Formula  Symmetry  System  Theory  Remark  Result  measured
gallium nitride (GaN)  -  -  SevenNet-0+D3(BJ) (machine-learned potential)  -  bulk elastic modulus 187 GPa  bulk modulus = 195 GPa (wurtzite)
Ni2GeSi  P21/m  -  GGA-PBEsol  -  formation energy per atom -0.48 eV/atom  -
CdGeAs2  Aem2  -  PET-OMAD-S (machine-learned potential)  -  atomic volume 25.2 Å³ per atom  -
nickel mercury silicide (NiHgSi4)  P4/mmm  6 GPa  GGA-PBE  -  lattice constant a 3.607 Å; length of lattice vector c 7.464 Å; density 6.354 g cm⁻³; mean nearest-neighbour distance 2.431 Å  -
Zn2SSe  P3m1  +2% biaxial strain in the (0001) plane  GGA-PBEsol  -  atomic volume 21.4 Å³ per atom  -
lead cadmium telluride (PbCdTe2)  R-3m  under uniaxial strain of -2.4% in the [0001] direction  GGA-PBE  -  calculated band gap Eg 0.00 eV  -
GaSbSe2Te  -  sheet  rSCAN  doubtful  ionization potential 5.55 eV  -
barium hafnium zirconium oxide (Ba2HfZrO6)  Fm-3m  -  GGA-PBE  -  CBM effective mass 0.46 m₀  -
defect chalcopyrite CdGa2Se4  I-4  +4.5% (001) biaxial strain  mBJ  -  hole effective mass (harmonic mean over directions) 0.719 m₀  -
Co2OS  R3m  -  GGA-PBEsol  -  magnetic moment per atom 0.00 μ_B/atom  -
barium strontium titanium oxide (Ba2SrTi3O9)  Cmmm  under uniaxial strain of -2.4% in the [010] direction  MACE-MPA-0+D3(BJ) (machine-learned potential)  -  strain energy 6.715 meV per atom; uniaxial normal stress (compression negative) -7.197 GPa  -
Mo-Co-Ni compound MoCoNi  I4mm  -  MACE-MPA-0 (machine-learned potential)  -  min. optical phonon freq. at Γ (imag. as negative) 118.8 cm-1  -
HfNbCN  R3m  -  SevenNet-l3i5 (machine-learned potential)  -  atomic volume 11.7 Å³ per atom  -
TiNb2CN2  P3m1  under uniaxial strain of +2.4% in the [11-20] direction  AM05  -  average DOS within approximately ±0.2 eV of the Fermi level 0.462 states/eV per atom  -
Ag-In-Sn compound Ag2In2Sn  Cm  -  GGA-PBE  -  atomic volume 23.1 Å³ per atom  -
cobalt nickel silicide (Co3NiSi8)  C2/m  under uniaxial strain of -1% in the [010] direction  r²SCAN  -  lattice constant a 12.51 Å; lattice constant b 3.723 Å; length of lattice vector c 6.541 Å; density 5.089 g cm⁻³; mean nearest-neighbour distance 2.292 Å; distance from cobalt to the closest atom in its first coordination shell 2.286 Å  -
Cd3MnSe4  Pmm2  -  MACE-MPA-0 (machine-learned potential)  -  formation energy per atom -0.59 eV/atom  -
cadmium manganese zinc sulfide (CdMnZnS3)  Imm2  -  PET-OMat-S (machine-learned potential)  not the ground state; without LO-TO splitting  ω_max(Γ) 302 cm-1  -
In2GaAlSb4  Pm  -  revTPSS  doubtful: the gap is so narrow that the bands may be crossed or inverted  calculated smallest direct gap 0.141 eV  -
delta-MoN  P63mc  -1% uniaxial strain along [0001]  GGA-PBE  -  average DOS within approximately ±0.4 eV of the Fermi level 0.399 states/eV per atom; uniaxial normal stress (compression negative) -5.870 GPa  -
zinc vanadium oxide (ZnV2O6)  C2  biaxially strained by +2.4% in the (001) plane, cell otherwise fixed  GGA-PBE  doubtful: this method may have relaxed the cell to another structure than the given one  mean nearest-neighbour distance 1.762 Å; distance from zinc to the closest atom in its first coordination shell 1.971 Å; longest center-to-vertex distance in the Zn coordination polyhedron 1.981 Å  -
RbLiS2  P3m1  -  DFT-LDA  -  CBM effective mass 0.44 m₀  -
magnesium cadmium tin oxide (MgCdSn2O6)  R3  10 GPa  HSE06@PBE  -  calculated band gap Eg 3.65 eV  -
Ni5AgSn2  Amm2  at 5 GPa  DFT-LDA  -  average DOS within approximately ±0.2 eV of the Fermi level 0.572 states/eV per atom  -